Calculated properties

According to rev-vdW-DF2, an ordered monolayer of the phosphonic acid C12H27O3P (R-PO(OH)2 → RPO3* + H2, R = dodecyl) on clean Cu(111) (molecules packed at 4.55 per nm², 1 to a cell) has a number of gauche bonds in the tails of 0 per cell, a mean number of bonds to the surface of 6 per molecule and a mean bond length from the molecule's O to the surface's Cu of 2.10 Å.